Calculated properties

Task: estimate the r2SCAN result for the F–La complex (F_i–La_Ca) in alpha-calcium fluoride (remark: the host may rearrange around La_Ca–F_i(-1)).
Answer: transition level ε(0/1-) measured from the VBM 7.85 eV

Q: What does HSE06 give for a missing Sn atom in antiperovskite OSnSr3 (remark: further charges may be stable)?
A: The transition level ε(2+/1+) measured from the VBM is 0.16 eV, the transition level ε(2+/1+) measured down from the CBM is 0.00 eV, the transition level ε(1+/0) measured from the VBM is 0.16 eV and the transition level ε(1+/0) measured down from the CBM is 0.00 eV.

Task: estimate the r2SCAN with HSE06 band edges result for a missing N atom in N3Sc2Y in No. 164 (1b site (0, 0, 0.5)) (remark: further charges may be stable; Its formation energy is below zero at every Fermi level, so either the crystal takes up this defect in bulk, or a competing phase that would limit it isn't listed).
Answer: transition level ε(3+/2+) measured from the VBM 0.13 eV and transition level ε(3+/2+) measured down from the CBM 0.79 eV

Task: estimate the r2SCAN with HSE06 band edges result for a missing Bi atom in triclinic bismuth niobate (2i site at (0.22, 0.17, 0.13)) (remark: further charges may be stable).
Answer: transition level ε(2+/1+) measured from the VBM 0.30 eV, transition level ε(2+/1+) measured down from the CBM 3.54 eV, transition level ε(1+/3-) measured from the VBM 1.03 eV and transition level ε(1+/3-) measured down from the CBM 2.81 eV

Q: What does DD-RSH-CAM give for antisite Cd on the Te sublattice in CdMg2Te3 in No. 9 (4a (0.37, 0.09, 0.12))?
A: The transition level ε(2+/1+) measured from the VBM is 1.70 eV, the transition level ε(2+/1+) measured down from the CBM is 1.60 eV, the transition level ε(1+/0) measured from the VBM is 1.78 eV, the transition level ε(1+/0) measured down from the CBM is 1.52 eV, the transition level ε(0/1-) measured from the VBM is 2.64 eV and the transition level ε(0/1-) measured down from the CBM is 0.66 eV.

Q: What does DD-RSH-CAM give for a C-for-Sb substitution in AlSbTeZn in No. 160?
A: The transition level ε(0/1-) measured from the VBM is 0.05 eV and the transition level ε(0/1-) measured down from the CBM is 2.23 eV.

Task: estimate the HSE06 result for interstitial H in SrCa2Te3 in Immm.
Answer: transition level ε(1+/1-) measured from the VBM 1.10 eV and transition level ε(1+/1-) measured down from the CBM 1.22 eV

Q: What does HSE06 give for Nb on Hf's site next to interstitial N in monoclinic HfO2 in P21/c (remark: Nb_Hf–N_i(-2) can rearrange into a lower defect; Nb_Hf–N_i(-3) can rearrange into a lower defect; Nb_Hf–N_i can rearrange into a lower defect)?
A: The transition level ε(2-/3-) measured from the VBM is 4.72 eV and the transition level ε(2-/3-) measured down from the CBM is 0.97 eV.

Q: What does r2SCAN with HSE06 band edges give for a missing S atom in AuBaS3Y in No. 63 (Wyckoff position 8f (0, 0.37, 0.55)) (remark: further charges may be stable; By its imaginary polar vibration the perfect crystal would distort at 0 K, and these numbers are for the undistorted form)?
A: The transition level ε(2+/0) measured from the VBM is 0.60 eV and the transition level ε(2+/0) measured down from the CBM is 1.89 eV.

Q: What does DD-RSH-CAM give for antisite P on the Se sublattice in Ga4HgP4Se in No. 160?
A: The transition level ε(1+/1-) measured from the VBM is 0.38 eV and the transition level ε(1+/1-) measured down from the CBM is 1.37 eV.

Task: estimate the r2SCAN with HSE06 band edges result for a Hf-for-Ta substitution in tantalum(V) nitride in No. 63 (4c site (0, 0.2, 0.25)).
Answer: transition level ε(3+/1-) measured from the VBM 0.65 eV and transition level ε(3+/1-) measured down from the CBM 1.58 eV

Task: estimate the r2SCAN with HSE06 band edges result for an O-for-As substitution in AsBe2Ge2P3 in No. 5 (remark: further charges may be stable).
Answer: transition level ε(1+/0) measured from the VBM 0.35 eV, transition level ε(1+/0) measured down from the CBM 1.13 eV, transition level ε(0/1-) measured from the VBM 0.88 eV and transition level ε(0/1-) measured down from the CBM 0.60 eV

Task: estimate the HSE06 result for interstitial H in ordered Ga0.5Al0.5N in No. 156.
Answer: transition level ε(1+/1-) measured from the VBM 2.77 eV and transition level ε(1+/1-) measured down from the CBM 1.44 eV

Q: What does r2SCAN+rVV10 with HSE06 band edges give for antisite Ge on the In sublattice in As3GeInZn in No. 8?
A: The transition level ε(1+/0) measured from the VBM is 0.30 eV and the transition level ε(1+/0) measured down from the CBM is 0.00 eV.

Q: What does r2SCAN with HSE06 band edges give for Zn vacancy in La3ZnAlS7 in P63?
A: The transition level ε(2+/1+) measured from the VBM is 0.77 eV, the transition level ε(2+/1+) measured down from the CBM is 2.54 eV, the transition level ε(1+/0) measured from the VBM is 0.83 eV, the transition level ε(1+/0) measured down from the CBM is 2.48 eV, the transition level ε(0/2-) measured from the VBM is 1.03 eV and the transition level ε(0/2-) measured down from the CBM is 2.28 eV.

Q: What does HSE06 give for Li on Mg's site in Bi2MgSe4 in R-3m?
A: The transition level ε(0/1-) measured from the VBM is 0.00 eV and the transition level ε(0/1-) measured down from the CBM is 1.20 eV.

Q: What does r2SCAN with HSE06 band edges give for H vacancy in NaLiB2N2H10 in P-1 (site 2i at 0.47 0.59 0.62) (remark: further charges may be stable)?
A: The transition level ε(1+/0) measured from the VBM is 3.50 eV, the transition level ε(1+/0) measured down from the CBM is 2.06 eV, the transition level ε(0/1-) measured from the VBM is 5.02 eV and the transition level ε(0/1-) measured down from the CBM is 0.54 eV.

Task: estimate the r2SCAN with HSE06 band edges result for a Ba-for-Rb substitution in HfLiRbS3 in No. 63 (remark: further charges may be stable).
Answer: transition level ε(1+/0) measured from the VBM 2.50 eV and transition level ε(1+/0) measured down from the CBM 0.02 eV

Task: estimate the HSE06 result for a native O interstitial in berlinite (aluminum phosphate).
Answer: transition level ε(1+/0) measured from the VBM 1.34 eV, transition level ε(1+/0) measured down from the CBM 6.37 eV, transition level ε(0/1-) measured from the VBM 4.06 eV, transition level ε(0/1-) measured down from the CBM 3.65 eV, transition level ε(1-/2-) measured from the VBM 4.17 eV and transition level ε(1-/2-) measured down from the CBM 3.54 eV

Task: estimate the r2SCAN+rVV10 with HSE06 band edges result for a missing Se atom in In6Se7 in No. 11 (crystallographic site 2e, x/a = 0.16, y/b = 0.25, z/c = 0.49) (remark: further charges may be stable).
Answer: transition level ε(2+/0) measured from the VBM 0.26 eV and transition level ε(2+/0) measured down from the CBM 0.05 eV

Q: What does DD-RSH-CAM give for antisite As on the In sublattice in ordered In0.5Al0.5As in No. 160?
A: The transition level ε(2+/1+) measured from the VBM is 0.46 eV, the transition level ε(2+/1+) measured down from the CBM is 1.06 eV, the transition level ε(1+/0) measured from the VBM is 0.84 eV and the transition level ε(1+/0) measured down from the CBM is 0.69 eV.

Task: estimate the HSE06 result for the vacancy–Hf complex (v_Zn–Hf_In) in IGZO in No. 10 (alloy in an ordered configuration) (remark: the host may rearrange around Hf_In–v_Zn(+2); a lower state of Hf_In–v_Zn(+2) may be missing; the host may rearrange around Hf_In–v_Zn(+1)).
Answer: transition level ε(2+/1+) measured from the VBM 0.31 eV and transition level ε(2+/1+) measured down from the CBM 2.67 eV

Q: What does DD-RSH-CAM give for a missing O atom in ClDyMoO4 in No. 12 (4i site at (0.46, 0, 0.2)) (remark: further charges may be stable; 4f levels left out)?
A: The transition level ε(2+/1+) measured from the VBM is 2.70 eV, the transition level ε(2+/1+) measured down from the CBM is 2.53 eV, the transition level ε(1+/0) measured from the VBM is 4.38 eV and the transition level ε(1+/0) measured down from the CBM is 0.85 eV.

Q: What does r2SCAN with HSE06 band edges give for interstitial Li in LiScO2 in I41/amd (remark: further charges may be stable)?
A: The transition level ε(1+/0) measured from the VBM is 5.27 eV and the transition level ε(1+/0) measured down from the CBM is 0.49 eV.